ZrNi2Si2 (I4/mmm), Pd substituting for Ni, 1 in 10
functional: r²SCAN+rVV10
ΔE<sub>sub</sub>: 0.27 eV

Pb<sub>4</sub>O<sub>2</sub>SBr<sub>2</sub> (C2/m), (010)-oriented surface, 4.1 Å film
functional: HSE
average nearest-neighbor distance: 2.399 Å
film thickness t from the outermost nuclear positions: 2.232 Å
shortest interatomic distance: 2.185 Å

HfNi2ZnAl4 (I4/mmm), W substituting for Hf, 1 in 4
functional: rVV10
remark: doubtful: it includes the strain energy of another functional's geometry
ΔE<sub>sub</sub>: 1.15 eV

CuNi<sub>3</sub>V<sub>4</sub>O<sub>14</sub> (P1)
functional: r²SCAN
V/N: 13.1 Å^3/atom

Rb<sub>2</sub>CaBr<sub>4</sub> (C2/m), (100)-oriented surface, 12.2 Å film
functional: HSE
theoretical smallest valence-to-conduction band gap at the same k-point: 5.234 eV

Mg<sub>3</sub>Pd<sub>3</sub>Ga<sub>2</sub> (Cmcm), (010)-oriented surface, 9.9 Å film
functional: r²SCAN
surface energy: 1.03 J/m²

MgCd2Zn3S6 (P31m), (10-10) surface, 17.6 Å film
functional: r²SCAN
surface energy: 0.41 J/m²

RbSO₂H (C2/m, monoclinic), F_O (site 2 of 3), 1 in 16
functional: LDA
remark: doubtful: it includes the strain energy of another functional's geometry
ΔE<sub>sub</sub>: 0.79 eV